Calculated properties

formula; space group; system; functional; remark; CBM effective mass [m0]
LiOH; P4/nmm; +1% biaxial strain in the (001) plane; r²SCAN+D3(BJ); -; 0.68
orthorhombic Zn₂Hg₂S₃Se; Pmm2; -0.8% uniaxial deformation along [100]; PBE; doubtful: the gap is so narrow that the bands may be inverted; 0.04